| crystal | system | method | e²qQ/h for ²⁵Mg [MHz] | Voronoi spin population of the atom [electrons] |
|---|---|---|---|---|
| rock salt magnesium monoxide | oxygen-site nitrogen paired with magnesium-site titanium, charge +2, spin 1/2, about C2v symmetry, nucleus: Mg with 5 O at 2.06 to 2.10 Å and 1 N at 2.25 Å, 2.25 Å from the atom with the most spin | DD-PBE0 on HSE06 geometries | 1.41 | -0.003 |